Simulation summary

baddeleyite-type HfO₂, interstitial Rh, charge 0, spin 1/2, about C1 symmetry, nucleus: O with 3 Hf at 2.09 to 2.23 Å and 1 Rh at 2.11 Å, 2.11 Å from the atom with the most spin; r2SCAN on HSE06 geometries (remark: this charge is never the stable one; in a test radical the isotropic part was over 25% off the all-electron value); isotropic hyperfine parameter a for ¹⁷O: -27.9 MHz; electron–nuclear dipolar coupling constant T for ¹⁷O (A∥ = A_iso + 2T): -10.7 MHz
alpha-Al₂O₃ (#167), interstitial Pt, charge +1, spin 1/2, about C1 symmetry, nucleus: O with 3 Al at 1.86 to 1.94 Å and 1 Pt at 2.02 Å, 2.02 Å from the atom with the most spin; DFT-HSE06; isotropic hyperfine parameter a for ¹⁷O: -40.7 MHz; electron–nuclear dipolar coupling constant T for ¹⁷O (A∥ = A_iso + 2T): -16.4 MHz; quadrupolar coupling constant χ of oxygen-17: -4.36 MHz; η_EFG: 0.47; atomic spin population (Voronoi partitioning): 0.088 electrons; l = 0 projected spin population in the atom's PAW sphere: 0.005 electrons